{"formula": "Im-3m V(100) on I4/mcm Ta2B(101), fit 4", "xc": "r2SCAN+rVV10", "ideal work of separation (W_sep) [J m⁻²]": 5.33, "shortest interfacial contact distance [angstrom]": 2.21, "contact potential difference [eV]": 0.278}
{"formula": "Ag (001) on a rhombohedral perovskite-type LaAlO3 (10−14) substrate", "xc": "r2SCAN+rVV10", "remark": "this method failed a lab check: a work of adhesion's change between two substrates", "separation work [J m⁻²]": 0.830, "adhesion energy Wad (capped at twice the metal's surface energy) [J m⁻²]": 0.827, "Young's contact angle [degrees]": 111}
{"formula": "film of tetragonal Bi2O2Se (112) on monoclinic Ca3V2O8 (100)", "xc": "r2SCAN+rVV10", "ideal work of separation (W_sep) [J m⁻²]": 1.18, "shortest interfacial contact distance [angstrom]": 2.35, "interfacial dipole shift [eV]": -0.470}
{"formula": "film of hexagonal BN (0001) on trigonal Ge2Sb2Te5 (0001)", "xc": "r2SCAN+rVV10", "ideal work of separation (W_sep) [J m⁻²]": 0.291, "shortest interfacial contact distance [angstrom]": 3.66, "interfacial dipole shift [eV]": -0.235}
{"formula": "film of cubic KBr (100) on TiO2 (100) [P4_2/mnm]", "xc": "r2SCAN+rVV10", "ideal work of separation (W_sep) [J m⁻²]": 0.374, "shortest interfacial contact distance [angstrom]": 2.65, "interfacial dipole shift [eV]": -0.530}
{"formula": "film of tetragonal BaTe3 (001) on kesterite Cu2ZnSnS4 (001)", "xc": "r2SCAN+rVV10", "ideal work of separation (W_sep) [J m⁻²]": 0.601, "shortest interfacial contact distance [angstrom]": 2.42, "interfacial dipole shift [eV]": 0.475}
{"formula": "film of cubic GaSb (110) on skutterudite IrAs3 (110)", "xc": "r2SCAN+rVV10", "ideal work of separation (W_sep) [J m⁻²]": 1.54, "shortest interfacial contact distance [angstrom]": 2.50, "interfacial dipole shift [eV]": 0.0708}
{"formula": "film of half-Heusler LiAlSi (110) on hexagonal MoSe2 (0001)", "xc": "r2SCAN+rVV10", "ideal work of separation (W_sep) [J m⁻²]": 0.356, "shortest interfacial contact distance [angstrom]": 2.81, "interfacial dipole shift [eV]": -0.353}
{"formula": "film of cubic Lu2O3 (100) on cubic Lu2Ti2O7 (100)", "xc": "r2SCAN+rVV10", "ideal work of separation (W_sep) [J m⁻²]": 1.65, "shortest interfacial contact distance [angstrom]": 1.86, "interfacial dipole shift [eV]": 0.127}
{"formula": "film of β′-NbRu (101) on rhombohedral PdCoO2 (0001), coincidence cell 3", "xc": "r2SCAN+rVV10", "ideal work of separation (W_sep) [J m⁻²]": 5.47, "shortest interfacial contact distance [angstrom]": 2.48, "contact potential difference [eV]": -0.00239}
{"formula": "film of chalcopyrite AgGaTe2 (101) on cubic CdTe (110)", "xc": "r2SCAN+rVV10", "ideal work of separation (W_sep) [J m⁻²]": 0.256, "shortest interfacial contact distance [angstrom]": 2.72, "interfacial dipole shift [eV]": -0.0202}
{"formula": "film of cubic Mo3Ge (100) on ferroelectric orthorhombic ZrO2 (100)", "xc": "r2SCAN+rVV10", "remark": "this method failed a lab check: work of separation", "ideal work of separation (W_sep) [J m⁻²]": 2.15}